DFT results

crystal  space group  case  method  remark  electron work function [eV]
InTeS  Cmcm  (010) slab, film thickness 13.8 Å  DFT (PBEsol)  -  5.9
La6PS5  C2/m  (010) surface, 12.4 Å film  hybrid DFT (HSE06)  -  2.1
Fe2PdNi6  -  (001)-oriented film, around 7 Å in thickness, indices relative to the ordered structure's axes  DFT (PBEsol)  -  4.6
YPt4Ge  -  (001)-oriented film, around 14 Å in thickness, indices relative to the ordered structure's axes, outermost Y exchanged for La  HISS  -  3.3
Mg2Pt3Al  Cmmm  (010) slab, film thickness 18.5 Å  DFT (LDA)  -  4.5
Pt2AuCu  P63/mmc  (11-20) slab, film thickness 6.9 Å  HSEsol  doubtful  4.9
Pd5Au7  -  (100) film, about 13 Å thick ({10-12} on the underlying hexagonal axes)  hybrid DFT (HSE06)  -  5.2
Sc4Zr5  I4/mmm  (110) surface, 13.5 Å film  r2SCAN+D3(BJ)-ATM  -  3.1